Calculated properties

When ordered CaSe$_{0.25}$Te$_{0.75}$ (space group R3m, no. 160) is calculated with PET-OMat-S (machine-learned potential), the enthalpy of formation is -1.49 eV atom⁻¹.
When BiPSe$_2$I$_2$ (space group Pm, no. 6) is calculated with PET-OMat-S+D3(BJ) (machine-learned potential), the enthalpy of formation is -0.35 eV atom⁻¹.